We ran DFT-r2SCAN on monoclinic Ca<sub>4</sub>SrO<sub>5</sub>(010) surface (space group C2/m) (terminated by Ca4SrO5 over Ca4SrO5) and found that its surface energy is 1.57 J/m².

When tetragonal In<sub>2</sub>SbAs(110) surface (space group I-42d) (terminated by In over SbAs) is calculated with r2SCAN+rVV10, the surface energy is 0.61 J/m².

We ran r2SCAN+U on orthorhombic NiAgF<sub>3</sub>(010) surface (space group Cmcm) (terminated by Ag over 2 F) and found that its surface energy is 0.72 J/m².

We ran DFT-r2SCAN on tetragonal Ru<sub>3</sub>Zr<sub>2</sub>Sc(100) surface (space group P4/mmm) (terminated by a half-occupied layer of Ru over ScZr<sub>2</sub>) and found that its surface energy is 2.50 J/m².

We ran DFT-r2SCAN on orthorhombic In<sub>4</sub>AuPdSr<sub>2</sub>(100) surface (space group Amm2) (terminated by a half-occupied layer of SrAu over In) and found that its surface energy is 0.90 J/m².

When orthorhombic GaGd(010) surface (space group Cmcm) (terminated by Gd over Ga) is calculated with DFT-r2SCAN, the surface energy is 0.83 J/m².

We ran DFT-r2SCAN on the (001) surface of Sc4SeS5 (space group C2/m) (ending in half a plane of S over S and Sc) and found that its surface energy is 0.51 J/m².

When the (20-1) surface of Al4TiO8 (space group C2/m) (ending in O over Al) is calculated with DFT-r2SCAN, the surface energy is 1.06 J/m².

When orthorhombic PdMg<sub>4</sub>Sr(001) surface (space group Pmma) (terminated by Sr over 2 Mg) is calculated with DFT-r2SCAN, the surface energy is 0.68 J/m².

When the (001) surface of YCoAl2 (space group Cmcm) (ending in Al over YCo) is calculated with DFT-r2SCAN, the surface energy is 1.68 J/m².

When tetragonal Cu<sub>2</sub>SrO<sub>4</sub>(110) surface (space group I4<sub>1</sub>/a) (terminated by a half-occupied layer of Cu over O) is calculated with DFT-r2SCAN, the surface energy is 1.34 J/m².

We ran DFT-r2SCAN on the (001) surface of CaFe2Si2 (space group I4/mmm) (ending in half a plane of Ca over Si) and found that its surface energy is 1.45 J/m².

We ran r2SCAN+rVV10 on the (001) surface of AgIn2SbTe2 (space group I-4m2) (ending in half a plane of Ag over Te) and found that its surface energy is 0.30 J/m².

When cubic Co<sub>20</sub>V<sub>3</sub>B<sub>6</sub>(111) surface (space group Fm-3m) (terminated by 3 Co over 3 Co and 3 B) is calculated with DFT-r2SCAN, the surface energy is 2.63 J/m².

When the (103) surface of AuSn4 (space group I41/a) (ending in AuSn over Sn) is calculated with DFT-r2SCAN, the surface energy is 0.42 J/m².

We ran DFT-r2SCAN on the (121) surface of SmNiO3 (space group Pnma) (ending in 4 O over O) and found that its surface energy is 1.41 J/m².

We ran DFT-r2SCAN on monoclinic CdSbS<sub>2</sub>Br(101) surface (space group C2/m) (terminated by S over S and Br) and found that its surface energy is 0.19 J/m².

We ran r2SCAN+rVV10 on monoclinic Cs<sub>2</sub>Hg<sub>3</sub>I<sub>8</sub>·H<sub>2</sub>O(010) surface (space group Cm) (terminated by HgI over I) and found that its surface energy is 0.20 J/m².

When the (001) surface of MgCdTe2 (space group P-4m2) (ending in half a plane of Cd over Te) is calculated with r2SCAN+rVV10, the surface energy is 0.46 J/m².

We ran r2SCAN+rVV10 on vacancy-ordered double perovskite rubidium hexabromopalladate(331) surface (space group Fm-3m) (terminated by 2 Br (out of RbBr<sub>3</sub>) over RbBr (out of RbBr<sub>3</sub>) and Pd) and found that its surface energy is 0.22 J/m².

We ran DFT-r2SCAN on chalcopyrite silver aluminum sulfide(102) surface (terminated by S over Ag<sub>2</sub>Al<sub>2</sub>S<sub>2</sub>) and found that its surface energy is 0.62 J/m².

We ran DFT-r2SCAN on the (112) surface of SrPd2P2 (space group I4/mmm) (ending in P over SrPd2) and found that its surface energy is 0.74 J/m².

We ran DFT-r2SCAN on tetragonal Sn<sub>2</sub>Mn<sub>2</sub>Ba(101) surface (space group I4/mmm) (terminated by Sn over Mn) and found that its surface energy is 1.00 J/m².

We ran DFT-r2SCAN on the (101) surface of NpPd2Si2 (space group I4/mmm) (ending in half a plane of Np over Pd) and found that its surface energy is 1.62 J/m².

We ran r2SCAN+rVV10 on rhombohedral HoRbSe<sub>2</sub>(10-11) surface (space group R-3m) (terminated by a half-occupied layer of Rb over Se) and found that its surface energy is 0.63 J/m².

We ran DFT-r2SCAN on the (111) surface of Ca6NbO8 (space group Fm-3m) (ending in half a plane of Ca over O) and found that its surface energy is 0.96 J/m².

When a (10-10) slab of trigonal YF<sub>3</sub> (yttrium fluoride) (space group P-3c1) (terminated by F over YF, F and F) is calculated with DFT-r2SCAN, the surface energy is 0.83 J/m².

We ran r2SCAN+rVV10 on the (001) surface of Ba7SnBi2O2 (space group I4/mmm) (ending in Ba over Bi) and found that its surface energy is 0.43 J/m².

When scheelite-type ZnSrF<sub>4</sub>(112) surface (terminated by F over 2 F) is calculated with DFT-r2SCAN, the surface energy is 0.58 J/m².

When cubic AuNi<sub>4</sub>Er(100) surface (space group F-43m) (terminated by a half-occupied layer of Au over 2 Ni) is calculated with DFT-r2SCAN, the surface energy is 2.01 J/m².

When the (010) surface of NaCuZr2F11 (space group P-1) (ending in half a plane of CuF2 over F) is calculated with DFT-r2SCAN, the surface energy is 0.46 J/m².

When tetragonal Cr<sub>2</sub>LaSi<sub>2</sub>C(101) surface (space group P4/mmm) (terminated by a half-occupied layer of CrC over Si) is calculated with DFT-r2SCAN, the surface energy is 1.53 J/m².